r2SCAN+rVV10 gives the etch step (*Ge)2(*GeBr)GeBr + HBr(g) → (*Ge)(*GeBr)GeBr2 + *GeH (HBr breaking the Ge-Ge back bond) on Br/Ge(100)-(2×1) with Br-Ge-Ge-Br dimers (1.28 nm² cell) a change in the cell's outward dipole (at the transition state, from the surface before the step) of -0.03 e Å, a Hirshfeld charge of the reacting Br atom (at the transition state) of -0.14 e, a Hirshfeld charge of the reacting H atom (at the transition state) of -0.04 e and a change in the cell's outward dipole (with the products adsorbed, from the surface before the step) of -0.02 e Å. LAK predicts that Ti$_8$C$_5$ (R-3m) (r2SCAN structure) has a mean Fermi velocity of 2.77 ×10⁵ m/s.